[r2SCAN on r2SCAN+rVV10 geometries] pristine molybdenum (110) substrate, C atom (bonded to 2 H and 2 C; 3.4 Å above the adsorbate-free surface's top heavy atom; one of 3 alike) of intact adsorbed HexSH, coverage 0.89 per nm² (remark: at best metastable, as a reacted form is lower): Bader charge of C (ground state) = -0.01 e, Bader charge of C (with the core hole, counting its charge) = -1.11 e, adsorbate's gain of Bader electrons with the core hole (which overstates the charge transfer) = 0.45, range of the initial-state C 1s shifts over the like atoms (highest less lowest) = 0.09 eV
[r2SCAN on r2SCAN+rVV10 geometries] bare RuAl(110) surface, C atom (bonded to 3 H and Si; one of 4 alike) of intact adsorbed SiMe4, coverage 1.00 per nm² (remark: the hole is probably overscreened in this small cell; a charge-transfer final state, so the main line may lie higher): Bader charge of C (with the core hole, counting its charge) = -1.40 e, adsorbate's gain of Bader electrons with the core hole (which overstates the charge transfer) = 0.51
[r2SCAN on r2SCAN+rVV10 geometries] pristine rhodium (111) substrate, C atom (in C2H5Ga; bonded to 3 H and C) of reacted GaEt3 (split into C2H5Ga (on Rh) and 2 × C2H5 (on Rh)), coverage 1.01 per nm² (remark: other products may be lower; the hole is probably overscreened in this small cell; a charge-transfer final state, so the main line may lie higher): Bader charge of C (with the core hole, counting its charge) = -1.10 e, adsorbate's gain of Bader electrons with the core hole (which overstates the charge transfer) = 0.69
[r2SCAN meta-GGA] 4H-SiC, Ru interstitial (Ru_i), 4H polytype, charge -2: Bader charge of C (mean over 4 atoms 2.1 Å from the defect's centre) = -2.53 e, Bader charge of Si (mean over 6 atoms 2.3 Å from the defect's centre) = 2.61 e, Bader charge of C (mean over 5 atoms 3.6 Å from the defect's centre) = -2.75 e, Bader charge of Si (mean over 3 atoms 3.8 Å from the defect's centre) = 2.78 e, Bader charge of Si (one atom 3.9 Å from the defect's centre) = 2.78 e
[r2SCAN on r2SCAN+rVV10 geometries] pristine copper (111) substrate, C atom (in C4FeO4; bonded to O and Fe, and to Cu of the surface; one of 2 alike) of reacted Fe(CO)5 (split into C4FeO4 (on Cu) and CO (on Cu)), coverage 1.14 per nm² (remark: other products may be lower): Bader charge of C (ground state) = 0.79 e, Bader charge of C (with the core hole, counting its charge) = 0.10 e, adsorbate's gain of Bader electrons with the core hole (which overstates the charge transfer) = 0.94
[r2SCAN on r2SCAN+rVV10 geometries] α-cristobalite SiO2(101) with 2.4 OSiMe3 and 2.4 OH per nm², C atom (in C6H10; bonded to 2 C, and to C of the surface) of reacted 3-hexyne (turned into C7H13 (with CH3 from the slab, on Si)), coverage 0.61 per nm² (remark: one of several forms of this termination; other products may be lower): Bader charge of C (ground state) = -0.09 e, Bader charge of C (with the core hole, counting its charge) = -1.16 e, adsorbate's gain of Bader electrons with the core hole (which overstates the charge transfer) = 0.69
[r2SCAN (VASP)] Ru (Fm-3m), interstitial C at the intrinsic stacking fault on (111): Bader charge of C (on the lowest site in the fault) = -0.8 e, shortest C-Ru distance (on the lowest site in the fault) = 1.967 Å, Bader charge of C (far from the fault) = -0.8 e, shortest C-Ru distance (far from the fault) = 2.022 Å, relaxation volume (far from the fault) = 7.5 Å³
[r2SCAN on r2SCAN+rVV10 geometries] (2×1)-reconstructed Si0.5Ge0.5(100) with each dimer atom capped by a single H, C atom (in C5H9N2, which has no bond to the surface; bonded to 3 H and N; one of 2 alike) of reacted 1,3-dimethylimidazol-2-ylidene (turned into C5H9N2 (with H from the slab, with no bond to the surface)), coverage 0.82 per nm² (remark: one random arrangement of the alloy; other products may be lower): Bader charge of C (ground state) = 0.38 e, Bader charge of C (with the core hole, counting its charge) = -0.76 e, adsorbate's gain of Bader electrons with the core hole (which overstates the charge transfer) = 0.24, range of the initial-state C 1s shifts over the like atoms (highest less lowest) = 0.12 eV
[r2SCAN on r2SCAN+rVV10 geometries] pristine tungsten (110) substrate, C atom (in C2H5; bonded to 2 H and C, and to 3 W of the surface) of reacted GaEt3 (split into C4H10Ga (on W) and C2H5 (on W)), coverage 0.88 per nm² (remark: other products may be lower): Bader charge of C (ground state) = -0.55 e, Bader charge of C (with the core hole, counting its charge) = -1.23 e, adsorbate's gain of Bader electrons with the core hole (which overstates the charge transfer) = 0.72
[r2SCAN on r2SCAN+rVV10 geometries] bare monoclinic ZrO2(-111), C atom (bonded to O and 2 C) of intact adsorbed hexafluoroacetylacetone (enol), coverage 0.75 per nm² (remark: at best metastable, as a reacted form is lower): Bader charge of C (ground state) = 0.65 e, Bader charge of C (with the core hole, counting its charge) = -0.43 e, adsorbate's gain of Bader electrons with the core hole (which overstates the charge transfer) = 0.23
[r2SCAN on r2SCAN+rVV10 geometries] clean NiSi(010) surface (indexed in Pnma with b as the shortest axis), C atom (in C2H5Ga; bonded to 2 H, C and Ga) of reacted GaEt3 (split into C2H5Ga (on Ni) and 2 × C2H5 (on Si)), coverage 0.89 per nm² (remark: the thin slab distorts; the surface is metastable, as it has a lower form; other products may be lower): Bader charge of C (ground state) = -0.36 e, Bader charge of C (with the core hole, counting its charge) = -1.15 e, adsorbate's gain of Bader electrons with the core hole (which overstates the charge transfer) = 0.81
[r2SCAN meta-GGA] β-Si3N4 (P63/m), C on N's site next to Mg on Si's site, charge -1, on the N site with 3 Si at 1.73 Å, atom: C with 1 N at 1.67 Å, 2 Si at 1.82 to 1.83 Å and 1 Mg at 2.10 Å, part of the defect: Bader charge of C (ground state) = -1.75 e
[r2SCAN on r2SCAN+rVV10 geometries] gaseous tris(N,N'-diisopropylformamidinato)yttrium (Y(iPr-fmd)3), C atom (bonded to 3 H and C; one of 12 alike), isolated molecule: Bader charge of C (ground state) = 0.00 e, Bader charge of C (with the core hole, counting its charge) = -1.07 e
[r2SCAN meta-GGA] monoclinic HfO2 (P21/c), C interstitial (C_i), charge +2, atom: C with 2 O at 1.32 to 1.34 Å and 2 Hf at 2.35 to 2.62 Å, part of the defect: Bader charge of C (ground state) = 1.16 e
[r2SCAN on r2SCAN+rVV10 geometries] a-Al2O3 (7.2 OH/nm²), C atom (bonded to 3 H and N; one of 2 alike) of intact adsorbed SiMe3(NMe2), coverage 0.90 per nm² (remark: one small patch, and a learned potential made the glass; the surface is metastable, as it has a lower form): Bader charge of C (ground state) = 0.29 e, Bader charge of C (with the core hole, counting its charge) = -0.81 e, adsorbate's gain of Bader electrons with the core hole (which overstates the charge transfer) = 0.09
[r2SCAN on r2SCAN+rVV10 geometries] clean CoSi2(111) surface with Si–Co–Si trilayer termination, C atom (in CH3AlCl; bonded to 3 H and Al) of reacted AlMe2Cl (split into CH3AlCl (on Co and Si) and CH3 (on Si)), coverage 0.91 per nm² (remark: other products may be lower): Bader charge of C (ground state) = -0.72 e, Bader charge of C (with the core hole, counting its charge) = -1.37 e, adsorbate's gain of Bader electrons with the core hole (which overstates the charge transfer) = 0.55
[r2SCAN on r2SCAN+rVV10 geometries] H-terminated Si(100)-(2×1) (one H per dimer atom), C atom (in CO2; bonded to 2 O, and to Si of the surface) of reacted CO2 (inserted into a surface Si-Si bond), coverage 0.85 per nm² (remark: other products may be lower; less sure, as electrons probably drifted into a level that the hole pulls down): Bader charge of C (with the core hole, counting its charge) = 0.25 e, adsorbate's gain of Bader electrons with the core hole (which overstates the charge transfer) = 0.54
[r2SCAN on r2SCAN+rVV10 geometries] gaseous triethylborane (BEt3), C atom (bonded to 3 H and C; one of 3 alike), isolated molecule: Bader charge of C (ground state) = 0.02 e, Bader charge of C (with the core hole, counting its charge) = -1.07 e
[r2SCAN on r2SCAN+rVV10 geometries] bare TiN(100), C atom (bonded to H and 2 C, and to Ti of the surface; C-C 1.48 Å, C-surface Ti 2.26 Å) of intact adsorbed pyridine, coverage 0.86 per nm²: Bader charge of C (ground state) = -0.20 e, Bader charge of C (with the core hole, counting its charge) = -1.18 e, adsorbate's gain of Bader electrons with the core hole (which overstates the charge transfer) = 0.64
[r2SCAN on r2SCAN+rVV10 geometries] gaseous tricarbonyl(1,3-cyclohexadiene)ruthenium (Ru(chd)(CO)3), C atom (bonded to 2 H and 2 C; one of 2 alike), isolated molecule: Bader charge of C (ground state) = 0.06 e, Bader charge of C (with the core hole, counting its charge) = -1.06 e
[r2SCAN on r2SCAN+rVV10 geometries] pristine iridium (111) substrate, C atom (bonded to H, 2 C and Co; one of 5 alike) of intact adsorbed CoCp(CO)2, coverage 0.98 per nm² (remark: partly dissociated, with a bond stretched by over 18%; at best metastable, as a reacted form is lower): Bader charge of C (ground state) = -0.11 e, Bader charge of C (with the core hole, counting its charge) = -1.24 e, adsorbate's gain of Bader electrons with the core hole (which overstates the charge transfer) = 0.81, range of the initial-state C 1s shifts over the like atoms (highest less lowest) = 0.11 eV